- palladium gold tin antimonide Pd3AuSn2Sb6 [R-3], (0001) facet, 7.5 Å slab: r2SCAN DOS within ~0.2 eV of E_F 0.476 states/eV per atom
- Rh2Co [P-3m1], (10-10) surface, 4.6 Å film: r2SCAN+rVV10 DOS within ~0.2 eV of E_F 1.133 states/eV per atom, spin polarization P close to the Fermi level -18.61 %, maximum site-projected spin moment 2.200 μ_B
- La-Zn-In compound La6ZnIn5 [Cmmm], (010) facet, 16.4 Å slab: SOGGA (remark: doubtful: the cells may differ in a second way, such as a distortion that only some of them made, so their differences needn't come from the stated change) DOS within ~0.2 eV of E_F 0.717 states/eV per atom
- W-Mo compound W4Mo5 [I4/mmm]: LDA DOS within ~0.2 eV of E_F 0.556 states/eV per atom
- Ta-Pt-Ni compound TaPt3Ni [C2/c], (110) facet, 8.5 Å slab: PBEsol DOS within ~0.2 eV of E_F 0.925 states/eV per atom
- lanthanum zirconium nickel germanide LaZrNi2Ge2 [P-3m1]: HSE06 DOS within ~0.2 eV of E_F 0.349 states/eV per atom
- Ta-Al compound Ta3Al [Cmcm], (010) facet, 4.7 Å slab: r2SCAN+rVV10+SOC DOS within ~0.2 eV of E_F 0.956 states/eV per atom
- Sc-Ru-Fe compound Sc4Ru3Fe [I4/mmm], (100) facet, 8.9 Å slab: HSE06 DOS within ~0.2 eV of E_F 0.435 states/eV per atom, maximum site-projected spin moment 3.351 μ_B
- Pd-Au compound Pd4Au3 [Immm], (010) facet, 7.9 Å slab: HSE06 DOS within ~0.2 eV of E_F 0.478 states/eV per atom
- uranium germanide UGe3 [Pm-3m]: PBEsol+SOC DOS within ~0.2 eV of E_F 1.192 states/eV per atom, Fermi-surface average of v_F 2.520 10⁵ m/s
- In-Sn compound InSn [Pmmn]: r2SCAN DOS within ~0.2 eV of E_F 0.446 states/eV per atom, Fermi-surface average of v_F 11.26 10⁵ m/s
- Ti2W2CN [I-4m2]: PBEsol DOS within ~0.2 eV of E_F 0.709 states/eV per atom, G_Hill 98.69 GPa, modulus of elasticity (Hill average) 259.7 GPa, second-order elastic constant C11 468.1 GPa, second-order elastic constant C12 211.2 GPa, second-order elastic constant C13 149.0 GPa